| crystal | space group | system | method | remark | principal ²⁹Si hyperfine value (smallest in size) [MHz] | principal ²⁹Si hyperfine value (middle in size) [MHz] | principal ²⁹Si hyperfine value (largest in size) [MHz] |
|---|---|---|---|---|---|---|---|
| β-Si₃N₄ | P6₃/m, No. 176 | vanadium atom occupying a silicon lattice site, charge 0, spin 1/2, about Cs symmetry, nucleus: Si with 4 N at 1.71 to 1.74 Å, 2.96 Å from the atom with the most spin, mean of 2 alike | HSE06 | the isotropic part lacks core polarization | -18.6 | -18.9 | -23.7 |
| 3C-SiC | F-43m | vanadium (V, which isn't a vacancy) on Si's site, 3C polytype, charge -1, spin 1, about Td symmetry, nucleus: Si with 4 C at 1.89 Å, 5.34 Å from the atom with the most spin, mean of 12 alike | HSE06 | the isotropic part lacks core polarization | -0.39 | -0.40 | -0.67 |